DFT results

When Ru3CuAl4 (Pmmm) is calculated with r²SCAN, the permittivity at 633 nm (ε1) is 3.9 and the permittivity at 633 nm (ε2) is 17.
We ran r²SCAN+rVV10 on LiCeCl5 (C2/c) and found that its hole mass (at 2° from [101]) is 5.6 m_e, its hole mass (along [10−1]) is 7.1 m_e and its hole mass (along b) is 10 m_e.
We ran r²SCAN on YSc2MgO (P4/mmm) and found that its field gradient Vzz (Y) is -0.67 ×10²¹ V/m², its field gradient's asymmetry (Y) is 0.00, its field gradient Vzz (Sc) is -1.42 ×10²¹ V/m², its field gradient's asymmetry (Sc) is 0.13, its quadrupole coupling size (Sc) is 7.58 MHz and its highest NQR line (Sc) is 1.62 MHz.
When K3CeU3S8 (R-3m) is calculated with r²SCAN+rVV10, the magnetisation is 0.24 T and the spin polarisation at Fermi level is 100 %.
When MnF4 (manganese(IV) fluoride) (I41md) is calculated with r²SCAN+U, the magnetisation is 0.61 T.
We ran r²SCAN on La3Ir2O (C2/c) and found that its reflectance (450 nm) is 45 %, its reflectance (550 nm) is 41 %, its reflectance (633 nm) is 45 % and its reflectance (650 nm) is 46 %.
When BiMnSnO6 (Pc) is calculated with r²SCAN+U, the field gradient Vzz (Bi) is 17.2 ×10²¹ V/m², the field gradient's asymmetry (Bi) is 0.95, the quadrupole coupling size (Bi) is 176 MHz, the highest NQR line (Bi) is 27.0 MHz, the field gradient Vzz (Mn) is 7.01 ×10²¹ V/m² and the field gradient's asymmetry (Mn) is 0.56.
When La2Au3ZnGa4 (P-4m2) is calculated with r²SCAN, the unscreened plasma energy of free electrons is 4.95 eV, the least unscreened plasma energy over polarisations is 4.04 eV, the lowest plasmon is 13.13 eV, the plasmonic quality −ε1/ε2 at 633 nm is 0.10, the sunlight absorbed by an opaque piece is 39 % and the daylight through a 10 nm film is 27 %.